Mg on Al's site next to O on N's site in wurtzite AlN [P63mc] (charge +1, spin 1/2, about Cs symmetry, nucleus: N with 3 Al at 1.91 Å and 1 Mg at 2.21 Å, with the most spin) was studied in HSE06 hybrid DFT, where its isotropic ¹⁴N hyperfine coupling a equals 15.5 MHz, its axial ¹⁴N hyperfine coupling b (A∥ = a + 2b) equals 29.5 MHz, its quadrupole coupling eQVzz/h of ¹⁴N equals 5.05 MHz, its field-gradient asymmetry η equals 0.02, its net spin on the atom (in its Voronoi cell) equals 0.623 electrons and its net s spin on the atom (in its PAW sphere) equals 0.014 electrons.

Antisite boron on the nitrogen sublattice paired with a missing nitrogen atom (B_N–v_N) in h-boron nitride (at the measured lattice, charge 0, spin 1/2, about Cs symmetry, nucleus: N with 3 B at 1.44 to 1.45 Å, 3.59 Å from the atom with the most spin, mean of 2 alike) was studied in DD-PBE0 on HSE06 geometries, where its isotropic ¹⁴N hyperfine coupling a equals 2.56 MHz, its axial ¹⁴N hyperfine coupling b (A∥ = a + 2b) equals 0.78 MHz, its quadrupole coupling eQVzz/h of ¹⁴N equals -0.11 MHz and its net spin on the atom (in its Voronoi cell) equals 0.017 electrons.

Within DD-PBE0 on HSE06 geometries, a beryllium substitutional on gallium paired with a magnesium substitutional on gallium (Be_Ga–Mg_Ga) in alpha-gallium mononitride (charge -1, spin 1/2, about C1 symmetry, nucleus: N with 1 Be at 1.83 Å, 2 Ga at 1.96 to 1.97 Å and 1 Mg at 2.21 Å, with the most spin) is found to have an isotropic ¹⁴N hyperfine coupling a of 19.6 MHz, an axial ¹⁴N hyperfine coupling b (A∥ = a + 2b) of 30.2 MHz, a quadrupole coupling eQVzz/h of ¹⁴N of 3.93 MHz and a net spin on the atom (in its Voronoi cell) of 0.642 electrons.